Computed values

La3Ga2Al9 (space group Immm, #71) by DFT (r2SCAN) → width of the hyperbolic region 0.00 eV, mean imaginary dielectric constant ε₂ due to interband transitions at wavelengths of 800 to 2500 nm 57
Ni5GaAl2 (space group Cmmm, #65) by DFT (r2SCAN) → average Bader volume of Ni 13.6 Å^3, average Bader volume of Ga 12.1 Å^3, average Bader volume of Al 5.4 Å^3
Pd2Cu2Au3 (space group C2/m, #12) by DFT (r2SCAN) → electric field gradient V_zz at Pd 1.17 ×10²¹ V/m², (V_xx − V_yy)/V_zz at the Pd site 0.30, abs(C_Q) for Pd 18.7 MHz, highest nuclear quadrupole resonance frequency of palladium 5.52 MHz, electric field gradient V_zz at Cu -1.04 ×10²¹ V/m², (V_xx − V_yy)/V_zz at the Cu site 0.40
Tl2BaSnSe4 (space group I-42m, #121) by r2SCAN+rVV10 → average Bader volume of Tl 29.2 Å^3, average Bader volume of Ba 27.2 Å^3, average Bader volume of Sn 20.2 Å^3, average Bader volume of Se 33.7 Å^3
Mg2Ir2Al (space group P4/mbm, #127) by DFT (r2SCAN) → Bader partial charge averaged over Mg sites 1.60 e, Bader partial charge averaged over Ir sites -2.56 e, Bader partial charge averaged over Al sites 1.93 e
MnAl5 (space group P6322, #182) by DFT (r2SCAN) → bulk modulus 82 GPa
Mg2PdBi (space group P4/mmm, #123) by DFT (r2SCAN) → wavelength of the reflectance dip 400 nm, reflectance R(λ_dip) 50 %
HfAs2O7 (space group P21/c, #14) by DFT (r2SCAN) → number of 2p electrons per oxygen atom in filled states 5.0, occupied O 2p band center relative to the valence band maximum -2.05 eV
La3PdSi3 (space group C2/m, #12) by DFT (r2SCAN) → magnetic moment 0.00 μB per atom
Li2Ba3PaO6 (space group P-3m1, #164) by DFT (r2SCAN) → Drude plasma energy ħΩ_p 1.83 eV, v_F,rms 4.26 ×10⁵ m/s, λ × ρ_0 62.0 ×10⁻¹⁶ Ω m², lowest plasma frequency ω_p 0.07 eV, largest principal plasma frequency 2.24 eV, resistivity–mean free path product along the best axis 41.4 ×10⁻¹⁶ Ω m²
Ti3Nb2Rh2 (space group I4/mmm, #139) by DFT (r2SCAN) → imaginary dielectric function ε_2 (interband only) at 3 eV 19, imaginary dielectric function ε_2 (interband only) at 5 eV 12
ordered Ba0.5Ca0.5GaSi (space group P63/mmc, #194) by DFT (r2SCAN) → closest Ga–Si contact distance 2.41 Å, closest Ca–Si contact distance 3.19 Å, closest Ba–Ga contact distance 3.45 Å
SrAg3Al2 (space group Cmcm, #63) by DFT (r2SCAN) → average Bader volume of Sr 21.2 Å^3, average Bader volume of Ag 27.0 Å^3, average Bader volume of Al 13.1 Å^3
TlAgSr2Br6 (space group R3) by r2SCAN+rVV10 shifted to the HSE06 gap → direct absorption onset at α = 1 μm⁻¹ 4.53 eV, calculated absorption onset energy minus bandgap 0.29 eV, direct absorption onset at α = 10 μm⁻¹ 4.74 eV, direct contribution to the absorption coefficient at 589 nm 0.00 per μm, photovoltaic efficiency limit of a 0.5 μm film from direct optical transitions 0.0 %
Mg2CoRuSb2 (space group Ibam, #72) by DFT (r2SCAN) → shear modulus 43.3 GPa, E-modulus 112 GPa, Poisson ratio (ν) 0.29, ρ_calc 6.64 g/cm³, bulk modulus B 88.7 GPa, A^U 0.84
Sc3HfZr2 (space group Pmmn, #59) by DFT (r2SCAN) → shear modulus 28.9 GPa, E-modulus 76.2 GPa, Poisson ratio (ν) 0.32, ρ_calc 5.76 g/cm³, bulk modulus B 69.3 GPa, A^U 2.5